Simulation summary

orthorhombic Co3PtCu2 [Amm2], on the lattice of Co3NiCu2 by HSE -> DOS near EF (about ±0.2 eV) 0.325 states/eV per atom, spin polarization around the Fermi energy -47.58 %, maximum atom-resolved spin moment 2.163 μB
cubic Li3VTe4 [P-43m] by r²SCAN -> cell volume per atom 36 A^3/atom